Calculated properties

According to r2SCAN+rVV10, the (0001) surface of Sr2PBr (R-3m) has an ionization energy of 4.52 eV.